MgCu8Zn2 in Immm, #71 by DFT-r2SCAN → EFG tensor eigenvalue Vzz for Mg 0.88 ×10²¹ V/m², Mg-site field-gradient asymmetry parameter 0.24, absolute value of eQV_zz/h at the magnesium nucleus 4.22 MHz, highest-frequency Mg NQR line 1.25 MHz, EFG tensor eigenvalue Vzz for Zn -4.11 ×10²¹ V/m², Zn-site field-gradient asymmetry parameter 0.43
Ni14CuIn in Amm2, #38 by DFT-r2SCAN → average QTAIM charge of Ni -0.03 e, average QTAIM charge of Cu -0.03 e, average QTAIM charge of In 0.52 e
Na2CdCl4 in Pbam, #55 by r²SCAN shifted to the HSE06 gap → refractive index at 589 nm for light polarized along a 1.72, b-axis refractive index at 589 nm 1.73, c-axis refractive index at 589 nm 1.73
Ca5As3H in P6_3/mcm, #193 by r²SCAN shifted to the HSE06 gap → calculated energy difference ΔE (absorption onset minus band gap) 0.55 eV, direct absorption onset at α = 10 μm⁻¹ 2.45 eV, direct-transition absorption coefficient α(589 nm) 4.8 per μm, η_max of an ideal 0.5 μm thick solar cell (direct transitions only) 20.8 %
CaCuPu2O8 in Cmmm, #65 by DFT-r2SCAN → volume 13.1 Å³ per atom
La2Rh6SnB in R-3m, #166 by DFT-r2SCAN → real part of the dielectric function at 633 nm -8.4, ε2 at 633 nm 22
tin tungstate in P2_1/c, #14, Mössbauer signal from 119Sn nuclei by DFT-r2SCAN → Sn isomer shift relative to CaSnO3 or SnO2 3.75 mm/s, quadrupole splitting ΔEQ of Sn 1.36 mm/s, EFG tensor eigenvalue Vzz for Sn -16.4 ×10²¹ V/m², Sn-site field-gradient asymmetry parameter 0.12
HfVSn4 in I4/mcm, #140 by DFT-r2SCAN → m(Hf) -0.24 μ_B, m(V) 1.38 μ_B